Calculated properties

When YGe2 (space group I4/mmm) is calculated with RPA@r2SCAN, the energy per atom referenced to the AlB2-type structure is 105.2 meV atom⁻¹.